DFT results

Compound; Space group; Functional; Computed band gap [eV]
Hg₃Mg₃Se₅Te; P3m1, #156; DFT-HSE06; 0.3